First-principles data

[LAK on r²SCAN geometries] amorphous In-Ga oxide (In:Ga = 1:2), Ga atom (bonded to 5 O; to 4 O without the defect; 3.85 Å from the defect) at interstitial H (charge -1; as a hydroxyl; nearest metals Ga at 2.5 Å, In at 2.7 Å, Ga at 2.8 Å, Ga at 3.0 Å and In at 3.1 Å) (remark: such values missed their lab check; a learned potential made the glass; metals trap two of the electrons, and in HSE06 such forms are almost never as stable as charge +1; the sign means little, as η is near 1): ⁷¹Ga NMR quadrupolar coupling parameter C_Q = -14.7 MHz
[r²SCAN+rVV10] Ce-doped polar orthorhombic HfO₂ (Pca2₁) with Ce on 12.5% of cation sites, film constrained in plane to the (111) net of the polar phase, biaxially strained by 0%, own lowest-energy orientation, alloy modeled by one Hf₂₈Ce₄O₆₄ SQS: mean Bader net atomic charge on cerium = 2.41 e, mean Bader net atomic charge on hafnium = 2.73 e, mean Bader net atomic charge on oxygen = -1.35 e